## carborundum in P63mc, Ti replacing Si at an edge-type threading dislocation with an a-type Burgers vector, 4H form, slip vector 1/3⟨11-20⟩ on (1-100), line sense along [0001], best core structure found by energy, defect repeat distance along the line 10.1 Å
HSE06 on r²SCAN geometries results
remark: the same calculation in r2SCAN missed its lab check in Si; may not be converged with the cell's size; a better reconstructed core would probably bind less
binding energy to the dislocation (positive = attractive) at a Fermi level 0.97 eV above the VBM: 2.60 eV
binding energy to the dislocation (positive = attractive) at a Fermi level 1.89 eV above the VBM: 2.75 eV

## Si in Fd-3m, Fe on Si's site at the 90° Shockley partial, Burgers vector 1/6⟨112⟩, line along ⟨110⟩, glide plane (111), core structure: glide set, with the single-period reconstruction, one defect per 15.4 Å of line
r2SCAN results
remark: this method missed its lab check
segregation energy from the bulk (charge state -1) to the dislocation core (charge state 0), Fermi level at mid-gap, sign chosen so that positive means attraction: 1.36 eV
Eb to the dislocation (q = 0, Eb > 0 attractive): 1.41 eV
Eb to the dislocation (q = -1, Eb > 0 attractive): 1.28 eV